Simulation summary

Compound, Case, Functional, Remark, Result
the reaction C2H2* → CHC* + H* on Ru(10-11), -, optB88-vdW//rev-vdW-DF2, not checked against measurements, reaction energy (each species adsorbed separately) -0.20 eV
reaction HI* + Br* → HBr* + I* on Mo(110) precovered with 6.2 I per nm², supercell area of 1.12 nm², optB88-vdW//rev-vdW-DF2, not checked against measurements, reaction energy (each species adsorbed separately) -0.04 eV
"methylated a-SiO2 slab modeling SiOCH, bearing 2.8 Si-CH3 groups and 1.4 OH groups per nm²", "reaction Ru(tmm)(CO)3 → Ru(tmm)(CO)2* + CO (Ru(tmm)(CO)3 = tricarbonyl(trimethylenemethane)ruthenium) at a full inhibitor layer of butyl(dimethylamino)dimethylsilane (bound by SiMe2(nBu)(NMe2) + H* → SiC6H15* + C2H7N; 0.7 per nm²), surface cell area 1.45 nm²", optB88-vdW//r²SCAN+rVV10, not checked against measurements; one patch of a glass that a learned potential made; the slab may have a lower form, reaction energy (from the separated reactants to the adsorbed products) 1.07 eV; reaction energy (from the separated reactants to the separated products) 1.36 eV